Calculated properties

amorphous Co₃₄Fe₅₃Zr₁₃ by r2SCAN meta-GGA (remark: a learned potential made the glass; some cells are partly ordered; this method failed its lab check) → lattice thermal conductivity at 300 K 0.83 W/mK
amorphous Zn74Hf15Sn11 oxide by r2SCAN meta-GGA (remark: a learned potential made the glass) → static relative permittivity 15.522